orthorhombic Ca-Mg-Zn compound Ca<sub>6</sub>Mg<sub>5</sub>Zn (Cmmm); r²SCAN; bulk modulus K: 27 GPa